compound; space group; case; functional; result
Ba3Pt4In4; Immm; -; DFT (r2SCAN); "rigidity modulus 23 GPa; elastic modulus 63 GPa"
LiNi2O4; Imma; temperature: 300; Boltzmann equation in PET-OMat, on a structure that the potential relaxed and DFT didn't; "avg. phonon linewidth/frequency (300 K, BTE, ML potential) 1.00 %; off-diagonal share of the lattice thermal conductivity at 300 K in an MLIP-based BTE calculation 2.64 %; four-phonon scattering rate normalized to the total rate for heat-carrying phonons at 300 K (BTE with MLP force constants) 2.5 %; mean free path above which phonons carry half of the heat at 300 K (Boltzmann transport, machine-learned potential) 54.6 nm"